## orthorhombic BaSrMgAsP in No. 36
r²SCAN+rVV10 results
shear modulus μ: 25.0 GPa
E: 62.3 GPa
Poisson's ratio ν: 0.25
ρ<sub>calc</sub>: 4.03 g/cm^3
K: 39.7 GPa
universal anisotropy index A^U: 0.50

## tetragonal MgTaPd<sub>2</sub> in No. 123
DFT-r2SCAN results
shear modulus μ: 67.5 GPa
E: 176 GPa
Poisson's ratio ν: 0.30
ρ<sub>calc</sub>: 11 g/cm^3
K: 147 GPa
universal anisotropy index A^U: 0.83

## orthorhombic Hf<sub>2</sub>Pd<sub>2</sub>Au in No. 63
DFT-r2SCAN results
shear modulus μ: 57.2 GPa
E: 154 GPa
Poisson's ratio ν: 0.34
ρ<sub>calc</sub>: 14.2 g/cm^3
K: 163 GPa
universal anisotropy index A^U: 0.37

## tetragonal ZrTaN in No. 129
DFT-r2SCAN results
shear modulus μ: 108 GPa
E: 279 GPa
Poisson's ratio ν: 0.29
ρ<sub>calc</sub>: 11 g/cm^3
K: 223 GPa
universal anisotropy index A^U: 0.22

## monoclinic ordered Mg<sub>0.5</sub>Hg<sub>0.5</sub>Se in No. 12
r²SCAN+rVV10 results
shear modulus μ: 17.4 GPa
E: 44.5 GPa
Poisson's ratio ν: 0.28
ρ<sub>calc</sub>: 6.54 g/cm^3
K: 24.5 GPa
universal anisotropy index A^U: 3.1

## tetragonal HfCd in No. 129
DFT-r2SCAN results
shear modulus μ: 39.1 GPa
E: 102 GPa
Poisson's ratio ν: 0.31
ρ<sub>calc</sub>: 11.3 g/cm^3
K: 87.3 GPa
universal anisotropy index A^U: 2.2

## Y5AgZn4 in P4/mmm
DFT-r2SCAN results
shear modulus μ: 35.5 GPa
E: 90.4 GPa
Poisson's ratio ν: 0.27
ρ<sub>calc</sub>: 5.91 g/cm^3
K: 66.7 GPa
universal anisotropy index A^U: 0.41

## monoclinic aluminium phosphate in No. 4
DFT-r2SCAN results
shear modulus μ: 19.9 GPa
E: 43.0 GPa
Poisson's ratio ν: 0.08
ρ<sub>calc</sub>: 2.20 g/cm^3
K: 15.6 GPa
universal anisotropy index A^U: 1.2
observed: AlPO4 (berlinite, P3121): density 2.57 g/cm³, bulk modulus 29.3 GPa (single crystal, 298 K, adiabatic); AlPO4 (α-quartz type, P3121): shear modulus 33.02 GPa (298 K, Hill average from single-crystal constants, ultrasonic pulse), Poisson's ratio 0.09 (298 K, Hill average from single-crystal constants, ultrasonic pulse)

## tetragonal Pt<sub>5</sub>Sn<sub>2</sub> in No. 123
DFT-r2SCAN results
shear modulus μ: 65.3 GPa
E: 176 GPa
Poisson's ratio ν: 0.35
ρ<sub>calc</sub>: 16.4 g/cm^3
K: 193 GPa
universal anisotropy index A^U: 0.50

## tetragonal BaRuZn<sub>2</sub>Ga in No. 123
DFT-r2SCAN results
shear modulus μ: 32.6 GPa
E: 85.3 GPa
Poisson's ratio ν: 0.31
ρ<sub>calc</sub>: 6.34 g/cm^3
K: 73.5 GPa
universal anisotropy index A^U: 4.3

## orthorhombic Ba<sub>2</sub>MnZrTe<sub>5</sub> in No. 36
r²SCAN+rVV10 results
shear modulus μ: 17.0 GPa
E: 43.5 GPa
Poisson's ratio ν: 0.28
ρ<sub>calc</sub>: 5.71 g/cm^3
K: 32.2 GPa
universal anisotropy index A^U: 0.77

## EuPt2Si2 in P4/nmm
DFT-r2SCAN results
shear modulus μ: 41.1 GPa
E: 112 GPa
Poisson's ratio ν: 0.37
ρ<sub>calc</sub>: 11.2 g/cm^3
K: 139 GPa
universal anisotropy index A^U: 3.2

## triclinic C<sub>2</sub>H<sub>7</sub>CeO<sub>8</sub>S in No. 2
r²SCAN+rVV10 results
shear modulus μ: 20.9 GPa
E: 54.7 GPa
Poisson's ratio ν: 0.31
ρ<sub>calc</sub>: 3.03 g/cm^3
K: 46.0 GPa
universal anisotropy index A^U: 1.2

## monoclinic Nb<sub>2</sub>V<sub>5</sub>Mo<sub>5</sub> in No. 12
DFT-r2SCAN results
shear modulus μ: 62.5 GPa
E: 171 GPa
Poisson's ratio ν: 0.37
ρ<sub>calc</sub>: 8.49 g/cm^3
K: 212 GPa
universal anisotropy index A^U: 1.1

## tetragonal Cu<sub>15</sub>Nb<sub>2</sub>V<sub>3</sub>S<sub>20</sub> in No. 111
DFT-r2SCAN results
shear modulus μ: 27.9 GPa
E: 69.3 GPa
Poisson's ratio ν: 0.24
ρ<sub>calc</sub>: 4.03 g/cm^3
K: 45.2 GPa
universal anisotropy index A^U: 0.55

## tetragonal Rh<sub>4</sub>AuIn<sub>5</sub> in No. 123
DFT-r2SCAN results
shear modulus μ: 35.4 GPa
E: 98.4 GPa
Poisson's ratio ν: 0.39
ρ<sub>calc</sub>: 11.5 g/cm^3
K: 150 GPa
universal anisotropy index A^U: 1.1